First-principles data

HSE06 predicts that a neutral Sn vacancy in Y5Rh2Sn (Fmmm) (32-atom cell, from the pure elements) (remark: doubtful: it includes the strain energy of another functional's geometry) has a formation energy E_f of 2.62 eV.

HSE06 gives a neutral H interstitial in CsSnGaF6 (P1) (27-atom cell, from the pure elements) (remark: doubtful: it includes the strain energy of another functional's geometry) a formation energy E_f of 1.79 eV.